Calculated properties

PET-MAD-S 1.6 (machine-learned potential) predicts that Li5Cu (Amm2, No. 38) has an enthalpy of formation of 0.05 eV/atom.